DFT results

ZrTeSe4 (space group C2/m), +3% biaxial strain in the (100) plane by rev-vdW-DF2 => volume 27.5 Å³/atom
Zn2SSe (space group Cm), +1% uniaxial strain along [100] by DFT-PBEsol => mean electron mass 0.13 m_e
LaY4 (space group I4/m) by MS-PBEl => computed band gap 0.00 eV
Lu3ScSb4 (space group Pm-3m) by DFT-r2SCAN (remark: doubtful) => extinction coefficient at 589 nm 1.763